ZB indium arsenide, chromium on the indium site, charge state +1, 2 unpaired electrons / r2SCAN meta-GGA (remark: the host's gap nearly or wholly closes in this functional) / stretching force constant between Cr and As (the 4 nearest As): 5.3 eV/Å²